DFT results

Compound; Symmetry; System; Theory; Remark; Substitutional energy [eV]
Ba2AlTaO6; P4/mmm; zinc atom occupying an aluminum lattice site (Zn_Al), 1 in every 4 substituted; PET-OMat-S (machine-learned potential); -; 4.04
Hf2TaNbN4; P3m1; antimony atom occupying a tantalum lattice site (Sb_Ta), 1 in every 4 substituted; PBE; -; 5.35
rocksalt ZnO; Fm-3m; fluorine atom occupying an oxygen lattice site (F_O), 1 in every 16 substituted; PBE; -; 0.10
Ga2AlAs2Sb; P3m1; tin atom occupying an aluminum lattice site (Sn_Al), 1 in every 4 substituted; PBEsol; -; 1.10
Fe4AsP; P4mm; germanium atom occupying an arsenic lattice site (Ge_As), 1 in every 4 substituted; PBE; not the ground state; 0.22
SiGe5C6; P31m; boron atom occupying a carbon lattice site (B_C) (site 2 of 3), 1 in every 18 substituted; AM05; doubtful: it includes the strain energy of another functional's geometry; 0.90
PtHgSn; F-43m; Ni substituting for Pt, 1 in 8; PBEsol; -; 0.58
Ti7WC4; R3m; chlorine atom occupying a carbon lattice site (Cl_C) (next to 6 Ti), 1 in every 8 substituted; PBEsol; -; 1.63
TiCrN2; P4/mmm; manganese atom occupying a chromium lattice site (Mn_Cr), 1 in every 8 substituted; PBEsol; -; 0.31
cubic BAs; F-43m; selenium atom occupying an arsenic lattice site (Se_As), 1 in every 16 substituted; r2SCAN; doubtful: it includes the strain energy of another functional's geometry; 2.02
Mg2ZnO3; P-3m1; tin atom occupying a magnesium lattice site (Sn_Mg), in-plane biaxial strain of +1.2%, (0001) orientation (pseudocubic {111}), 1-in-8 substitution; LAK; doubtful: it includes the strain energy of another functional's geometry; 7.57
Ta4N5; I4/m; sulfur atom occupying a nitrogen lattice site (S_N) (5-fold site), 1 in every 20 substituted; LDA; doubtful: it includes the strain energy of another functional's geometry; 2.70